Calculated properties

We ran PBEsol+SOC on cubic AgAl₇ [Fm-3m, cubic] and found that its mean density of states in a window of roughly ±0.2 eV centred on EF is 0.304 states/eV per atom.